Relaxed structures from a DFT study of Sn on Ga's site at the perfect basal screw dislocation in GaN (P63mc)

They can include metastable forms and reference structures, such as a clean host or a free molecule. Learned potentials proposed many of the starting structures, and made any amorphous part.

The defect in the dipole's cell (Ga287N288Sn, net moment 1 μB), relaxed in r2SCAN:
576
Lattice="16.6421 -15.5336 1.5917 16.5744 15.5336 -1.592 0 0 12.7345" pbc="T T T"
N 23.261 7.468 -0.68
Ga 10.365 8.08 -0.625
N 12.206 7.448 -0.473
Ga 21.423 8.104 -0.512
N 21.432 10.053 -0.495
Ga 12.209 10.665 -0.487
N 21.423 4.876 -0.397
Ga 12.219 5.499 -0.415
N 17.736 7.459 -0.405
Ga 15.896 8.091 -0.397
N 15.899 10.041 -0.402
Ga 17.737 10.681 -0.397
N 15.902 4.864 -0.309
Ga 17.737 5.509 -0.318
N 17.735 12.631 -0.324
Ga 15.896 13.265 -0.3
N 23.078 2.175 -0.214
N 12.202 2.263 -0.18
Ga 21.336 2.925 -0.176
N 17.717 2.274 -0.123
Ga 15.887 2.914 -0.139
N 15.924 -0.319 0.143
Ga 17.752 0.325 0.123
N 21.414 -0.351 0.227
Ga 12.239 0.318 0.184
N 3.863 2.275 0.205
Ga 29.758 2.911 0.187
N 17.766 -2.906 0.329
Ga 15.927 -2.268 0.303
Ga 23.225 0.3 0.349
N 25.996 2.238 0.347
N 12.245 -2.916 0.39
Ga 21.446 -2.291 0.43
N 10.428 -0.323 0.378
Ga 10.412 -2.266 0.531
N 23.292 -2.899 0.639
Ga 7.61 2.903 0.56
N 7.613 4.852 0.611
Ga 26.05 5.485 0.616
N 10.405 -5.492 0.651
Ga 23.306 -4.854 0.66
N 27.012 -5.503 0.941
Ga 6.7 -4.845 0.937
Ga 24.203 8.096 0.887
N 6.69 -2.891 0.963
N 24.218 4.845 0.983
Ga 9.443 5.488 0.966
N 9.43 7.44 0.953
Ga 27.019 -2.276 1.061
Ga 24.197 2.888 1.128
N 20.497 7.464 1.094
Ga 13.134 8.085 1.126
N 13.137 10.033 1.11
Ga 20.502 10.684 1.115
N 28.853 -2.922 1.201
Ga 4.854 -2.269 1.174
N 27.035 -0.332 1.213
N 9.392 2.248 1.245
N 13.146 4.859 1.201
Ga 20.493 5.517 1.199
N 14.974 7.453 1.195
Ga 18.657 8.097 1.181
N 18.663 10.047 1.187
Ga 14.975 10.674 1.192
Ga 6.645 0.351 1.316
N 18.657 4.872 1.282
Ga 14.98 5.503 1.269
N 14.975 12.623 1.276
Ga 18.658 13.268 1.276
N 4.839 -0.318 1.388
Ga 28.848 0.314 1.404
N 20.424 2.267 1.442
Ga 13.132 2.912 1.402
N 32.538 -0.319 1.45
Ga 1.15 0.328 1.477
N 14.964 2.27 1.469
Ga 18.616 2.921 1.461
N 15.012 -13.265 1.717
Ga 18.683 -12.613 1.747
N 18.669 -0.322 1.746
Ga 14.997 0.321 1.717
N 13.172 -0.323 1.791
Ga 20.492 0.328 1.769
N 28.82 2.261 1.762
Ga 4.797 2.926 1.837
N 18.699 -10.662 1.908
Ga 15.019 -10.03 1.913
N 15.006 -2.909 1.909
Ga 18.685 -2.271 1.916
Ga 26.994 2.907 1.931
N 13.184 -10.675 1.975
Ga 20.536 -10.022 1.997
N 15.01 -8.081 1.989
Ga 18.694 -7.441 2.007
N 18.694 -5.492 2.001
Ga 15.009 -4.858 1.993
N 20.521 -2.912 2.025
Ga 13.169 -2.271 1.956
N 24.285 -0.324 2.049
Ga 9.444 0.32 1.961
N 6.591 2.242 2.024
N 20.534 -8.074 2.096
Ga 13.17 -7.446 2.055
N 13.171 -5.498 2.072
Ga 20.535 -4.862 2.078
N 9.462 -8.093 2.224
N 9.462 -2.902 2.165
Ga 24.245 -2.267 2.244
N 26.999 4.852 2.166
Ga 6.664 5.487 2.192
Ga 24.235 -7.452 2.303
N 24.241 -5.497 2.273
Ga 9.473 -4.851 2.256
N 7.635 -5.486 2.508
Ga 26.079 -4.863 2.52
Ga 7.639 -2.254 2.545
N 23.267 7.445 2.496
N 26.07 -2.913 2.612
N 10.388 4.85 2.598
Ga 23.269 5.492 2.59
Ga 10.365 8.08 2.558
N 12.206 7.448 2.711
Ga 21.43 8.095 2.67
N 21.435 10.047 2.689
Ga 12.21 10.666 2.696
N 3.922 -2.899 2.765
Ga 29.779 -2.274 2.818
N 7.686 -0.311 2.757
Ga 26.053 0.32 2.809
N 23.189 2.237 2.82
Ga 10.376 2.907 2.835
N 21.428 4.874 2.785
Ga 12.218 5.499 2.769
N 17.735 7.459 2.78
Ga 15.895 8.092 2.787
N 15.899 10.041 2.782
Ga 17.738 10.681 2.787
N 15.9 4.865 2.875
Ga 17.735 5.51 2.868
N 17.736 12.631 2.859
Ga 15.897 13.265 2.882
N 2.08 -0.316 3.043
N 29.786 -0.325 2.98
Ga 3.903 0.34 3.029
N 12.202 2.263 3.004
Ga 21.391 2.92 2.97
Ga 31.611 0.321 3.059
N 17.705 2.272 3.072
Ga 15.879 2.915 3.051
N 17.763 -13.26 3.317
Ga 15.933 -12.619 3.323
N 15.919 -0.32 3.329
Ga 17.746 0.326 3.311
N 21.441 -0.325 3.406
Ga 12.238 0.318 3.367
N 3.865 2.274 3.389
Ga 29.753 2.913 3.361
N 15.941 -10.669 3.491
Ga 17.776 -10.026 3.505
N 17.763 -2.906 3.516
Ga 15.925 -2.269 3.487
Ga 23.251 0.343 3.497
N 25.998 2.252 3.514
N 21.465 -10.658 3.59
Ga 12.256 -10.032 3.591
N 17.772 -8.076 3.592
Ga 15.932 -7.442 3.581
N 15.932 -5.493 3.586
Ga 17.771 -4.855 3.585
N 12.244 -2.917 3.573
Ga 21.458 -2.276 3.612
N 10.428 -0.323 3.562
N 12.241 -8.082 3.653
Ga 21.465 -7.445 3.703
N 21.468 -5.494 3.685
Ga 12.244 -4.864 3.669
Ga 10.412 -2.266 3.715
Ga 7.61 2.903 3.744
Ga 10.399 -7.45 3.803
N 10.404 -5.498 3.832
Ga 23.307 -4.854 3.844
N 23.295 -2.9 3.823
N 7.613 4.852 3.795
Ga 26.054 5.495 3.801
N 23.302 -8.093 3.873
N 27.013 -5.503 4.124
Ga 6.699 -4.843 4.121
N 6.689 -2.89 4.147
Ga 9.443 5.488 4.15
N 9.431 7.44 4.136
Ga 24.202 8.09 4.064
Ga 27.021 -2.271 4.241
N 24.225 4.857 4.169
Ga 24.223 2.906 4.256
N 20.499 7.462 4.277
Ga 13.133 8.085 4.309
N 13.138 10.033 4.293
Ga 20.503 10.682 4.297
N 28.854 -2.92 4.384
Ga 4.853 -2.268 4.358
N 27.039 -0.325 4.387
N 9.392 2.248 4.429
N 13.144 4.859 4.385
Ga 20.498 5.513 4.378
N 14.973 7.453 4.379
Ga 18.659 8.096 4.364
N 18.663 10.046 4.37
Ga 14.975 10.674 4.375
Ga 6.645 0.351 4.5
N 18.662 4.871 4.464
Ga 14.978 5.503 4.453
N 14.977 12.623 4.458
Ga 18.658 13.268 4.459
N 4.838 -0.318 4.573
N 32.541 -0.319 4.631
Ga 28.852 0.316 4.585
N 20.461 2.273 4.6
Ga 13.129 2.912 4.588
Ga 18.639 2.92 4.633
Ga 1.152 0.328 4.659
N 14.96 2.27 4.656
N 15.01 -13.264 4.898
Ga 18.686 -12.612 4.929
N 18.68 -0.318 4.926
Ga 14.994 0.321 4.902
Ga 20.505 0.336 4.948
N 28.823 2.263 4.94
N 13.171 -0.323 4.975
Ga 4.796 2.926 5.021
N 18.701 -10.662 5.09
Ga 15.019 -10.029 5.096
N 15.006 -2.909 5.094
Ga 13.168 -2.271 5.139
Ga 18.689 -2.268 5.098
Ga 9.444 0.321 5.145
Ga 26.999 2.914 5.094
N 13.185 -10.673 5.157
Ga 20.537 -10.022 5.18
N 15.009 -8.079 5.172
Ga 13.17 -7.444 5.237
Ga 18.696 -7.439 5.191
N 18.697 -5.49 5.184
Ga 15.009 -4.858 5.176
N 20.527 -2.905 5.205
N 24.293 -0.315 5.22
N 6.59 2.242 5.208
N 20.534 -8.074 5.279
N 13.171 -5.497 5.255
Ga 20.537 -4.857 5.26
N 9.462 -2.904 5.348
N 27.004 4.857 5.348
N 9.465 -8.086 5.409
Ga 9.472 -4.853 5.437
Ga 24.248 -2.261 5.422
Ga 6.664 5.488 5.376
Ga 24.236 -7.452 5.487
N 24.242 -5.498 5.456
N 7.634 -5.49 5.69
Ga 26.08 -4.862 5.702
Ga 7.64 -2.253 5.728
N 23.267 7.45 5.677
Ga 10.365 8.081 5.742
N 26.071 -2.912 5.791
N 10.387 4.85 5.782
Ga 23.271 5.497 5.764
N 3.921 -2.9 5.949
N 7.687 -0.31 5.94
N 12.206 7.449 5.894
Ga 21.429 8.096 5.852
N 21.435 10.048 5.872
Ga 12.212 10.665 5.879
Ga 29.782 -2.274 6
Ga 26.06 0.32 5.983
N 23.197 2.24 5.964
Ga 10.376 2.907 6.02
N 21.431 4.878 5.968
Ga 12.218 5.499 5.953
Ga 17.736 5.509 6.048
N 17.735 7.459 5.962
Ga 15.895 8.092 5.97
N 15.899 10.041 5.966
Ga 17.737 10.681 5.97
N 17.734 12.631 6.043
Ga 21.402 2.926 6.144
N 15.902 4.864 6.058
Ga 15.895 13.265 6.067
N 2.078 -0.315 6.228
N 29.793 -0.326 6.158
Ga 3.902 0.34 6.213
Ga 31.617 0.321 6.239
N 12.201 2.263 6.189
N 17.717 2.273 6.245
Ga 15.887 2.915 6.23
N 17.767 -13.26 6.498
Ga 15.939 -12.617 6.501
N 15.924 -0.318 6.511
Ga 17.752 0.327 6.491
Ga 29.772 2.917 6.531
N 21.447 -0.321 6.587
Ga 12.238 0.318 6.551
N 3.863 2.275 6.573
N 15.944 -10.668 6.672
Ga 17.778 -10.024 6.688
N 17.766 -2.904 6.697
Ga 15.927 -2.268 6.67
N 10.427 -0.322 6.746
Ga 23.256 0.347 6.666
N 26.014 2.254 6.673
N 21.464 -10.658 6.774
Ga 12.26 -10.028 6.772
N 12.242 -8.078 6.836
N 17.773 -8.075 6.775
Ga 15.933 -7.441 6.763
N 15.933 -5.492 6.769
Ga 17.772 -4.854 6.767
N 12.245 -2.916 6.757
Ga 21.462 -2.274 6.794
Ga 21.466 -7.444 6.886
N 21.469 -5.492 6.867
Ga 12.245 -4.862 6.852
Ga 10.412 -2.265 6.898
Ga 7.609 2.903 6.928
Ga 10.402 -7.444 6.985
N 10.405 -5.493 7.015
Ga 23.308 -4.853 7.025
N 23.298 -2.899 7.002
N 7.613 4.852 6.978
Ga 26.059 5.505 6.979
N 23.302 -8.092 7.057
Ga 24.204 8.103 7.241
N 27.013 -5.502 7.307
Ga 6.699 -4.842 7.302
N 6.689 -2.889 7.33
N 24.228 4.863 7.345
Ga 9.443 5.489 7.333
N 9.431 7.441 7.32
Ga 27.026 -2.278 7.419
Ga 24.243 2.916 7.389
Ga 4.853 -2.268 7.54
N 20.496 7.464 7.459
Ga 13.134 8.085 7.493
Ga 18.657 8.097 7.546
N 13.138 10.032 7.477
Ga 20.502 10.685 7.479
N 28.859 -2.923 7.566
N 27.054 -0.336 7.554
N 9.391 2.248 7.613
N 13.146 4.859 7.569
N 18.66 4.872 7.646
Ga 14.98 5.502 7.636
Ga 20.493 5.516 7.557
N 14.974 7.452 7.562
N 18.662 10.047 7.553
Ga 14.974 10.675 7.559
N 14.974 12.624 7.643
Ga 18.657 13.269 7.643
Ga 6.644 0.351 7.684
N 4.838 -0.318 7.756
N 32.537 -0.318 7.818
Ga 1.149 0.328 7.845
Ga 28.864 0.316 7.761
N 14.965 2.27 7.837
N 20.462 2.273 7.773
Ga 13.133 2.912 7.77
Ga 18.639 2.921 7.812
N 15.023 -13.264 8.074
Ga 18.683 -12.612 8.114
N 18.683 -0.318 8.107
Ga 14.997 0.322 8.085
Ga 20.506 0.336 8.127
N 28.862 2.262 8.104
N 13.173 -0.322 8.158
Ga 4.795 2.926 8.205
Ga 27.047 2.914 8.233
N 13.19 -10.669 8.336
N 18.7 -10.662 8.274
Ga 15.023 -10.027 8.278
N 15.007 -2.908 8.277
Ga 13.169 -2.27 8.322
Ga 18.69 -2.268 8.281
Ga 9.444 0.32 8.329
Ga 20.536 -10.022 8.364
N 15.012 -8.078 8.355
Ga 13.173 -7.442 8.42
Ga 18.695 -7.439 8.374
N 13.172 -5.495 8.439
N 18.697 -5.489 8.368
Ga 15.01 -4.857 8.36
Ga 20.537 -4.858 8.442
N 20.528 -2.905 8.385
N 24.308 -0.322 8.397
N 6.59 2.243 8.391
N 20.534 -8.074 8.462
N 9.463 -2.9 8.531
N 27.01 4.861 8.521
N 9.465 -8.078 8.592
N 24.243 -5.496 8.64
Ga 9.473 -4.848 8.62
Ga 24.254 -2.268 8.601
Ga 6.663 5.488 8.56
Ga 24.236 -7.451 8.67
N 23.261 7.475 8.849
N 7.636 -5.48 8.871
Ga 26.082 -4.862 8.886
Ga 7.639 -2.253 8.912
Ga 23.254 5.53 8.92
Ga 10.365 8.08 8.926
N 26.077 -2.911 8.974
N 10.388 4.85 8.966
Ga 21.423 8.106 9.034
N 3.921 -2.898 9.131
N 7.686 -0.31 9.124
N 23.187 2.229 9.11
N 21.427 4.881 9.147
Ga 12.219 5.499 9.136
N 12.206 7.449 9.078
N 17.736 7.459 9.146
N 15.899 10.041 9.149
N 21.432 10.055 9.056
Ga 12.21 10.664 9.064
Ga 29.778 -2.275 9.186
Ga 26.096 0.299 9.15
Ga 10.377 2.907 9.203
N 15.903 4.864 9.242
Ga 17.738 5.509 9.233
Ga 15.896 8.091 9.154
Ga 17.737 10.681 9.154
N 17.734 12.631 9.227
N 29.782 -0.325 9.349
Ga 21.389 2.93 9.321
Ga 15.895 13.265 9.251
N 2.077 -0.315 9.412
Ga 3.902 0.34 9.396
Ga 31.609 0.321 9.428
N 12.202 2.263 9.371
N 17.72 2.273 9.427
Ga 15.889 2.915 9.413
N 17.763 -13.259 9.684
Ga 15.933 -12.619 9.688
N 15.925 -0.318 9.693
Ga 12.239 0.318 9.735
Ga 17.754 0.326 9.674
Ga 29.755 2.91 9.727
N 21.441 -0.327 9.769
Ga 23.254 0.304 9.838
N 26.15 2.201 9.785
N 3.862 2.275 9.756
N 15.942 -10.669 9.858
Ga 17.776 -10.026 9.872
Ga 15.933 -7.441 9.948
N 12.246 -2.914 9.941
N 17.766 -2.904 9.88
Ga 15.928 -2.268 9.853
N 10.428 -0.322 9.93
N 21.464 -10.658 9.957
Ga 12.266 -10.026 9.953
N 12.245 -8.076 10.018
N 17.772 -8.077 9.958
N 15.933 -5.492 9.953
N 21.47 -5.493 10.049
Ga 12.246 -4.86 10.036
Ga 17.772 -4.855 9.951
Ga 21.457 -2.281 9.978
Ga 21.466 -7.445 10.069
Ga 10.412 -2.266 10.083
Ga 7.609 2.903 10.111
N 23.302 -8.093 10.24
Ga 10.407 -7.435 10.166
N 10.406 -5.488 10.198
Ga 23.308 -4.853 10.21
N 23.299 -2.896 10.185
N 7.613 4.852 10.162
Ga 26.078 5.526 10.155
Ga 24.201 8.088 10.429
N 27.012 -5.502 10.492
Ga 6.699 -4.844 10.488
N 6.69 -2.89 10.514
N 24.211 4.989 10.508
Ga 9.443 5.488 10.517
N 9.43 7.441 10.504
Ga 27.02 -2.28 10.614
N 20.499 7.465 10.643
Ga 4.853 -2.268 10.724
Sn 24.294 2.882 10.727
Ga 20.498 5.517 10.744
N 14.974 7.452 10.746
Ga 13.134 8.085 10.677
Ga 18.658 8.097 10.73
N 13.137 10.032 10.661
N 18.662 10.047 10.737
Ga 14.975 10.674 10.743
Ga 20.501 10.686 10.664
N 28.854 -2.923 10.752
N 27.033 -0.34 10.77
N 9.392 2.248 10.796
N 13.146 4.859 10.752
N 18.663 4.871 10.831
Ga 14.98 5.502 10.82
N 14.974 12.623 10.827
Ga 18.657 13.269 10.827
N 4.838 -0.318 10.939
Ga 6.645 0.351 10.867
N 32.537 -0.319 11.002
Ga 1.148 0.328 11.028
Ga 28.846 0.309 10.957
N 14.965 2.27 11.018
N 20.468 2.274 10.963
Ga 13.133 2.912 10.953
Ga 18.64 2.92 10.997
N 15.012 -13.265 11.266
Ga 18.682 -12.612 11.298
N 13.173 -0.322 11.341
N 18.682 -0.317 11.291
Ga 14.998 0.322 11.267
Ga 20.509 0.332 11.318
N 28.837 2.257 11.318
Ga 4.795 2.925 11.388
N 13.185 -10.675 11.524
N 18.699 -10.662 11.458
Ga 15.02 -10.031 11.463
Ga 20.535 -10.022 11.548
N 15.01 -8.08 11.539
Ga 15.009 -4.857 11.544
N 15.007 -2.908 11.46
Ga 13.17 -2.27 11.506
Ga 18.689 -2.269 11.465
Ga 9.444 0.32 11.512
Ga 27.023 2.899 11.477
N 20.534 -8.074 11.646
Ga 13.171 -7.444 11.606
Ga 18.694 -7.442 11.558
N 13.171 -5.496 11.623
N 18.695 -5.493 11.551
Ga 20.535 -4.863 11.625
N 20.524 -2.914 11.566
N 24.271 -0.309 11.606
N 6.59 2.242 11.575
N 9.462 -2.903 11.715
N 26.999 4.849 11.709
Ga 6.663 5.487 11.743
N 9.474 -8.065 11.773
N 24.24 -5.497 11.824
Ga 9.472 -4.853 11.806
Ga 24.243 -2.263 11.792
Ga 24.235 -7.452 11.854
N 7.633 -5.489 12.057
Ga 26.078 -4.863 12.072
Ga 7.64 -2.254 12.096
N 10.388 4.85 12.149
N 26.066 -2.914 12.164
Ga 23.255 5.527 12.156
N 3.92 -2.897 12.316
N 7.686 -0.311 12.308
Ga 29.778 -2.275 12.371
Ga 26.047 0.305 12.371
Ga 10.377 2.907 12.386
N 29.784 -0.327 12.534
N 2.078 -0.315 12.594
Ga 3.902 0.339 12.58
Ga 31.609 0.32 12.611
N 17.762 -13.26 12.868
Ga 15.931 -12.619 12.874
N 15.94 -10.67 13.042
N 21.464 -10.658 13.141
Ga 12.261 -10.032 13.141
Ga 17.776 -10.026 13.056
N 17.771 -8.077 13.143
Ga 15.932 -7.443 13.132
N 15.932 -5.493 13.137
Ga 17.771 -4.856 13.134
N 12.242 -8.082 13.204
N 21.467 -5.493 13.235
Ga 12.245 -4.862 13.221
Ga 21.465 -7.445 13.253
N 23.302 -8.093 13.424
Ga 10.403 -7.442 13.359
